We ran PBE+D3 on a (100)-oriented surface of Sn₂CdBeP₄ (I4̄) (11.3-Å-thick slab) and found that its ionization potential is 4.8 eV. We ran HSE06@PBE on a (11-20) film of ordered Mg₀.₅Zn₀.₅Se (approximately 8 Å thick, with O on the outermost Se sites) and found that its ionization potential is 6.4 eV.